First-principles data

[B1WC] Cs2NaMnH6 [P-3m1, trigonal], under biaxial strain of -3% in the (0001) plane: largest spin moment on one atom = 2.111 μB
[DFT (LDA)] CoO (cobalt(II) oxide) [F-43m, cubic], tetrahedral spin order: largest spin moment on one atom = 1.321 μB, energy relative to the parallel start = 9.413 meV per Co atom [lab value: CoO (NaCl type, Fm-3m): ordered moment 3.8 μB (for Co, extrapolated to 0 K)]
[LDA+U] MnGeO2 [Cmc21, orthorhombic], under biaxial strain of +2% in the (010) plane, other dimensions fixed: largest spin moment on one atom = 4.599 μB
[DFT-PBEsol] V2Bi5O12 [C2/m], spins alternating (110) planes: largest spin moment on one atom = 0.490 μB, energy relative to the ferromagnetic start = -11.32 meV per V atom
[r2SCAN+D3(BJ)] C4H12Br4FeP [F-43m, cubic], under biaxial strain of -1% in the (001) plane: largest spin moment on one atom = 3.858 μB, energy relative to the unstrained cell = 0.170 meV/atom, mean in-plane stress, positive in tension = -0.184 GPa
[DFT-PBEsol] KFeO3 [Pm-3m], on the lattice of KOsO3: largest spin moment on one atom = 2.690 μB, Poisson's ratio (Hill average) = 0.205, longitudinal speed of sound in a polycrystal = 7.092 km/s, transverse speed of sound in a polycrystal = 4.320 km/s, elastic Debye temperature = 627.7 K
[HISS] Mn2MoN [R3m, rhombohedral], under biaxial strain of +2% in the (11-20) plane: largest spin moment on one atom = 3.239 μB
[DFT (LDA)] NpH3 (neptunium trihydride) [P-3m1, trigonal], under biaxial strain of +3.6% in the (0001) plane (remark: doubtful: the result may have an error that comes from the set-up or the analysis): largest spin moment on one atom = 2.793 μB